Ga3NAs2 [Imm2], (100) surface plane, slab thickness = 5.7 Å; PBE; average nearest-neighbor distance ⟨d_NN⟩: 2.124 angstrom; slab thickness between the outermost nuclei: 4.500 angstrom; min. internuclear distance: 1.887 angstrom
VNbO4 [I-4m2], (100) surface plane, slab thickness = 7.7 Å; PBEsol; average nearest-neighbor distance ⟨d_NN⟩: 1.899 angstrom; slab thickness between the outermost nuclei: 6.248 angstrom; min. internuclear distance: 1.817 angstrom
MgZnO2 [C2/m], (010) surface, 7.6 Å film; PBE; average nearest-neighbor distance ⟨d_NN⟩: 2.055 angstrom; slab thickness between the outermost nuclei: 6.066 angstrom; min. internuclear distance: 1.982 angstrom
InBi [P4/nmm], (100) surface, 12.4 Å film; PBE; average nearest-neighbor distance ⟨d_NN⟩: 3.225 angstrom; slab thickness between the outermost nuclei: 9.949 angstrom; min. internuclear distance: 3.173 angstrom
NaAuTe [P6_3/mmc], (11-20) surface plane, slab thickness = 4.7 Å; PBE; average nearest-neighbor distance ⟨d_NN⟩: 2.762 angstrom; slab thickness between the outermost nuclei: 3.319 angstrom; min. internuclear distance: 2.627 angstrom
LaScSi [I4/mmm], (100) surface, 6.5 Å film; PBE; average nearest-neighbor distance ⟨d_NN⟩: 2.918 angstrom; slab thickness between the outermost nuclei: 4.972 angstrom; min. internuclear distance: 2.742 angstrom
MgCd2Cl6 [P-31m], two-dimensional structure, 1-layer-thick film; r²SCAN+D3(BJ); average nearest-neighbor distance ⟨d_NN⟩: 2.541 angstrom; distance between the outermost atomic planes: 2.850 angstrom; lattice constant a: 6.510 angstrom
Zn5S2Se2Te [Imm2], (100) surface, 4.0 Å film; r2SCAN; average nearest-neighbor distance ⟨d_NN⟩: 2.328 angstrom; slab thickness between the outermost nuclei: 3.744 angstrom; min. internuclear distance: 2.238 angstrom
ScInN2 [C2/m], (100) surface plane, slab thickness = 14.5 Å; PBEsol; average nearest-neighbor distance ⟨d_NN⟩: 2.198 angstrom; slab thickness between the outermost nuclei: 12.87 angstrom; min. internuclear distance: 2.070 angstrom
AgCuSn [I4/mmm], (001) surface plane, slab thickness = 19.2 Å; PBE; average nearest-neighbor distance ⟨d_NN⟩: 2.745 angstrom; slab thickness between the outermost nuclei: 16.61 angstrom; min. internuclear distance: 2.704 angstrom
CoAlO3 [R-3], (0001) surface plane, slab thickness = 17.1 Å; PBEsol; average nearest-neighbor distance ⟨d_NN⟩: 1.838 angstrom; slab thickness between the outermost nuclei: 15.10 angstrom; min. internuclear distance: 1.745 angstrom
fcc copper, (001) surface plane, slab thickness = 3.6 Å; r2SCAN; average nearest-neighbor distance ⟨d_NN⟩: 2.460 angstrom; slab thickness between the outermost nuclei: 1.690 angstrom; min. internuclear distance: 2.460 angstrom